{"compound": "M-phase (P21/c) HfO2 (001) film with 6 layers of metal ions and vacuum on both sides", "system": "2×1 cell, bare, doped with 2 Gd for Hf and 1 O vacancy per 53 Å² cell, dopants in the second cation layer", "method": "r2SCAN on r2SCAN+rVV10 geometries", "remark": "the same calculation in r2SCAN+rVV10 missed its lab check; includes a move of the O vacancy to the surface; the doped film is only metastable with the dopants in the middle", "segregation energy from the film's middle (negative if favorable) [eV per Gd]": -0.420}